Computed values

the reactant complex of the gas-phase reaction Ru(C2H5)Cp(CO)2 + Si(O)(OSiH3)2 → Ru(OSi(OSiH3)2(CH2CH3))Cp(CO)2, singlet; second reactant: a molecular model of a silanone, which is an Si=O; surface modeled: silica by ωB97X-D3(BJ) => S − ΣS(free reactants) at 298 K, 1 bar -181.2 J/(mol K), oxygen–silicon interatomic distance for the additional bond joining the reactants 2.03 angstrom, Mayer bond index of the additional O–Si bond joining the two reactants 0.41, Hirshfeld charge of the first reactant fragment 0.27 e
bare β-Ga2O3(010), C atom (bonded to 3 H and C; one of 2 alike) of intact adsorbed iPrOH, coverage 0.73 per nm² by HSE06 ΔSCF on r2SCAN+rVV10 geometries (remark: not checked against measurements; the surface is metastable, as it has a lower form) => C 1s BE shift relative to C bonded to 3 H and C in isolated gas-phase IPA, 2-atom average 0.11 eV
the reaction SiH3Cl* → SiH3* + Cl* on Ni/Si-terminated NiSi(111) precovered with 8.6 CO per nm², 1.16 nm² cell by rev-vdW-DF2 (remark: this method missed its lab check on clean surfaces' barriers; the surface itself rearranges; the barrier may be too high, as the path starts above the reactants' lowest state; the layer rearranges into a higher form than its reference, and a lower one may exist) => transition-state energy relative to the adsorbed reactant 2.05 eV
amorphous In-Ga-Zn-O (In:Ga:Zn = 1:2:1), O atom (bonded to 1 In and 2 Ga; 2.69 Å from the defect) at an O vacancy (charge +2; the missing O was bonded to 1 In, 1 Ga and 2 Zn; nearest metals Ga at 2.5 Å, In at 2.6 Å, Zn at 2.6 Å, Zn at 3.4 Å and Ga at 3.5 Å) by DFT-r2SCAN (remark: not checked against measurements; a learned potential made the glass; without the cell's charged background, about 0.2 eV higher per unit of positive charge; with the core hole its sign may differ) => initial-state O 1s core-level binding energy shift relative to the O average in the defect-free film 0.26 eV, initial-state O 1s core-level binding energy shift relative to the same atom in the defect-free structure 0.22 eV
adsorbed SiI2 on Si-terminated Mo3Si(110) carrying 14.8 pre-adsorbed N per nm², 1.35 nm² cell by rev-vdW-DF2 (remark: this method missed its lab check on clean surfaces; the surface itself rearranges; the layer rearranges into a lower form than its reference; an adsorbed state may be short-lived; the layer has a lower arrangement that the search missed; may include a further rebuilding of the surface) => coverage-induced change in adsorption energy from the clean surface (positive if weaker) 2.30 eV
gallium monophosphide, P antisite on the Ga site, charge 0, C3v symmetry, local vibrational mode: the 3rd highest of 3, mostly of atoms other than the defect's P, in a phonon gap by DFT-r2SCAN (remark: its lab check passed, but had no case like this) => harmonic wavenumber ν̃ 306 cm^-1, harmonic vibrational frequency (64-site supercell, single k-point) 306 cm^-1
adsorbed CH3CH2OH → adsorbed CH2CH2OH + adsorbed H on Rh(111) bearing 2.5 Me-amd ligands per nm², 1.57 nm² cell, Me-amd: N,N'-dimethylacetamidinate by RPBE//rev-vdW-DF2 => reverse activation barrier from the separately adsorbed products 0.34 eV
reaction Si2Cl6* → 2 SiCl3* on Si-terminated TaSi2(10-12) precovered with 11.8 Si per nm², 1.53 nm² cell by optB88-vdW//rev-vdW-DF2 (remark: the same calculation in rev-vdW-DF2 missed its lab check on clean surfaces' barriers) => transition-state energy relative to the adsorbed reactant 1.53 eV, E_TS relative to the gas-phase reactant 0.66 eV, transition-state energy relative to that on the clean surface, both referenced to the gas phase 0.66 eV
Ge4SeS3 (P-1), As replacing Se, an ordered alloy, with the pure elements as reservoirs by DFT-HSE06 (remark: not checked against measurements) => formation energy for E_F in the middle of the band gap 0.93 eV, stable charge state q at midgap E_F -1 e, defect formation energy at the valence band maximum (q = 0) 1.44 eV, defect formation energy at the valence band maximum (q = -1) 1.75 eV
one Re atom on free-standing monolayer 1H-NbS2 with one S vacancy in the upper face, where it lands from above by rev-vdW-DF2 => Bader charge of Re 0.06 e, Re magnetic moment (Hirshfeld) 0.00 μ_B, total spin moment M_tot 0.0 μ_B, shortest rhenium–sulfur distance 2.35 angstrom, shortest rhenium–niobium distance 2.45 angstrom
an O vacancy with added S near the interface of amorphous HfO2 on amorphous SiO2, 0.3 Å into the amorphous HfO2 from interface 1 by DFT-HSE06 (remark: one site in one model; a metastable level; the glass itself may hold the carrier; includes a wider rearrangement of the stack; an unsure charge correction; this method missed its lab check) => +4/+3 trap level above the valence band edge of amorphous HfO2 0.55 eV
hexagonal cadmium monosulfide, Ir replacing Cd by DD-RSH-CAM => full width at half maximum of the emission band at 300 K for electron capture at charge +1 0.40 eV
(Mg, W) co-doped BaTiO3 perovskite (1 Mg and 1 W on Ti sites per 8 f.u.), lowest arrangement found, stress-free, space group Cm, pseudocubic axes a ≤ b ≤ c by DFT (LDA) (remark: the same calculation in r2SCAN+rVV10 missed its lab check; the cell is polar, so this may be a frozen ferroelectric's response) => wavenumber of the soft transverse optical phonon polarised along a 95 cm^-1, soft-mode frequency along the b axis 95 cm^-1, frequency of the soft mode polarized along c 142 cm^-1, soft-mode dielectric strength normalised to the sum over all polar phonons (E ∥ a) 0.20, fractional soft-mode contribution to ε_ion along b 0.20, ratio of the soft-mode dielectric strength to the ionic permittivity along c 0.16
clean (111) surface of copper, surface Cu atom (bonded to 9 Cu, and to Al of the adsorbate; level with the adsorbate-free surface's top heavy atom; one of 3 alike) beside intact adsorbed Al2Cl6, coverage 1.14 per nm² by r2SCAN ΔSCF on r2SCAN+rVV10 geometries (remark: its lab check passed, but had no case like this; partly dissociated, with a bond stretched by over 18%; at best metastable, as a reacted form is lower) => Cu 2p3/2 binding energy (referenced to the Fermi level, calibrated to one measured line) 932.79 eV, Cu 2p3/2 relative binding energy (substrate line set to zero) -0.01 eV, Cu 2p3/2 core-level shift excluding final-state screening, relative to the same line of the substrate -0.03 eV, core-hole screening contribution to the Cu 2p3/2 BE shift relative to the substrate signal 0.02 eV
the gas-phase silylation BBr3 + Si2Cl6 → BBr2SiCl3 + SiBrCl3 by PBE0-D3(BJ)//ωB97X-D3(BJ) (remark: not checked against measurements) => heat of reaction ΔH at 298 K -6.1 kJ mol⁻¹
hydrogenated amorphous silicon carbonitride (SiCN:H) with 21% H (modelled as Si46N32C26H28), reaction Si-C + HCl → Si-Cl + H-C of one molecule with one Si-C bond, at one 1.94 Å bond picked for a low transition state, with the attacked Si bonded to 2 N and 2 C, and the leaving C to 4 Si at angles of 85°, 91° and 134° to the bond by rev-vdW-DF2 on r2SCAN+rVV10 geometries (remark: the same calculation in r2SCAN+rVV10 missed its lab check on reaction energies; the glass is a bond-switching model; this glass's gap and easiest reactions may be those of defects) => E(product) − E(empty glass) − E(free molecule) -0.02 eV
amorphous oxide of Ga and Zn in the atomic ratio 2:1, Zn atom (bonded to 5 O; to 4 O without the defect; 3.20 Å from the defect) at interstitial H (charge -1; as H on metal; nearest metals Ga at 1.6 Å, Ga at 2.7 Å, Zn at 2.8 Å, Zn at 3.0 Å and Ga at 3.0 Å) by LAK on r2SCAN geometries (remark: such values missed their lab check; a learned potential made the glass; usually not the lowest form at this charge; includes a lasting rearrangement of the glass; the sign means little, as η is near 1) => ⁶⁷Zn NMR quadrupolar coupling parameter C_Q 9.6 MHz
Mo/N-terminated β-Mo2N(001) with adsorbed MoP by rev-vdW-DF2 => adsorbate net charge from Bader charge analysis -0.31 e, adsorption-induced work function shift Δφ for a surface area of 1.08 nm² per adsorbate -0.05 eV, top harmonic vibrational frequency of the adsorbed species 336 cm^-1
CHOH adsorbed on Ru(10-15) precovered with 0.6 cymene per nm², 1.69 nm² cell, cymene: p-cymene by rev-vdW-DF2 (remark: this method missed its lab check on clean surfaces; the search may have missed a lower arrangement of the layer; the clean surface's cell may differ in width) => coverage-induced change in adsorption energy from the clean surface (positive if weaker) -0.03 eV
pyridine adsorbed on Ge(111), with one H on each top Ge atom, coverage 0.80 per nm², intact by r2SCAN+rVV10 => closest-contact distance between adsorbate C and surface H atoms not bonded to each other 2.78 angstrom
AlN (P63mc), cleavage through a sheet of Te on N sites in the (10-10) plane, wurtzite structure, 1.62 Te per nm² or 1 per 4 primitive cells of the plane, neutral cell, cut between atomic planes 1.79 Å apart, with Al and N outermost on both sides by DFT-r2SCAN (remark: not checked against measurements; may depend on the slab's thickness) => change in relaxed ideal work of fracture per Te atom (energy at the new surface minus that in the bulk, negative if embrittling) -7.99 eV, relaxed (W_sep − W_sep,pure)/W_sep,pure -42.7 %, relaxed cleavage energy (sum over both faces) 2.77 J m-2
the aqueous cleavage of the Si-O bond of Si(NH2)3-OSiH3 (a cluster model of silicon oxynitride) by HF2⁻ with NH4⁺, 3 further explicit waters, etchant at 1 mol/L, its parts already together, associative path by LC-ωPBE-D3(BJ)/SMD//B3LYP-D4 (remark: this method missed its lab check; probably overstates the barrier, as another protonated group would leave first) => overall free-energy barrier ΔG‡ (25 °C, largest climb from the reactants or any earlier minimum, even an off-pathway one) 99.7 kJ mol⁻¹, lg(k/s⁻¹) per bond from Eyring theory at 25 °C and c(preassociated etchant) = 1 mol/L -4.7
loss of one H atom from adsorbed CH4 to the Al/Ru-terminated RuAl(110) surface, leaving CH3* and H* by RPBE//rev-vdW-DF2 => E_TS relative to the gas-phase reactant 0.88 eV
hydroxylated α-Al2O3(0001), with 15.3 bridging OH per nm², loss peak (mostly the O-H stretch of hydrogen-bonded OH bonded to two Al and Hf) in the infrared difference spectrum (after less before, reacting groups only, field normal to the surface, 20 cm-1 line width) of the step O-H* + O-Hf(OH)3* → (O)2Hf(OH)2* + H2O (earlier: HfCl4 binds at O-H and loses Cl as HCl, then H2O replaces the grafted group's Cl with OH, releasing HCl (three times)), 1.4 nm² cell by r2SCAN+rVV10 (remark: such values missed their lab check in r2SCAN+rVV10; the product may have lower forms) => band position (harmonic approximation) 3442 cm^-1